| formula | space group | method | result |
|---|---|---|---|
| phenyl cyanide | Pc | r²SCAN+rVV10 | ⟨q_Bader⟩(H) 0.10 e |
| Cs₃PdO₂ | Pnnm | r²SCAN+rVV10 | ⟨q_Bader⟩(Cs) 0.77 e; ⟨q_Bader⟩(Pd) 0.08 e; ⟨q_Bader⟩(O) -1.19 e |
| LaY₂Sb₂ | P4/mbm | r²SCAN+rVV10 | ⟨q_Bader⟩(La) 0.78 e; ⟨q_Bader⟩(Y) 1.48 e; ⟨q_Bader⟩(Sb) -1.87 e |
| MnN | P63/mmc | DFT-r2SCAN | ⟨q_Bader⟩(Mn) 1.51 e; ⟨q_Bader⟩(N) -1.51 e |
| C16H10S2 | P-1 | r²SCAN+rVV10 | ⟨q_Bader⟩(H) 0.08 e |
| Ba4MgZn | P4/mmm | DFT-r2SCAN | ⟨q_Bader⟩(Ba) 0.70 e; ⟨q_Bader⟩(Mg) -1.27 e; ⟨q_Bader⟩(Zn) -1.51 e |
| CsEu₂F₇ | C2/m | DFT-r2SCAN | ⟨q_Bader⟩(Cs) 0.94 e; ⟨q_Bader⟩(Eu) 2.32 e; ⟨q_Bader⟩(F) -0.80 e |
| C₁₆H₁₄Cl₂N₄OZn | P-1 | r²SCAN+rVV10 | ⟨q_Bader⟩(H) 0.09 e |